At the RPBE level, PdMn [Pm-3m] (fixed HgMn cell) shows a magnetization M of 0.00 μB per atom.
According to rigid-ion Morse (force field), cubic SrTiO3 [Pm-3m] (-2% biaxial strain in the (001) plane) has a ΔE vs. the undeformed cell of 8.267 meV atom⁻¹ and an avg. in-plane stress (+ = tension) of -5.672 GPa.
According to DFT-LDA, HfZr2SiO8 [Amm2] has a computed energy band gap of 3.40 eV.
At the WC level, ZrSnSe4 [Cmmm] shows an electronic DOS in a window of about ±0.2 eV centered on the Fermi energy of 0.201 states/eV per atom.
At the DFT-LDA level, GeCo [Pm-3m] (AFM, alternating (111) planes) (remark: doubtful: it includes the strain energy of another functional's geometry) shows an energy relative to the ferromagnetically initialized state of 26.41 meV per Co atom.
At the DFT (PBE) level, TiSiO4 [F222] (on the lattice of SnSiO4) shows an average nearest-neighbor distance of 1.710 Å and a mean distance d_avg of the 4 nearest atoms from the Ti site of 1.835 Å.
According to DFT (PBEsol), Tl2MgZnH6 [Fm-3m] (+2.4% biaxial strain in (110), no Poisson relaxation) (remark: doubtful) has a direction-averaged hole mass mh (harmonic mean) of 0.685 m_0.
According to DFT (PBEsol), TiRuNiIr [P4mm] has an electronic DOS in a window of about ±0.2 eV centered on the Fermi energy of 0.943 states/eV per atom and an average vF of 2.361 10⁵ m/s.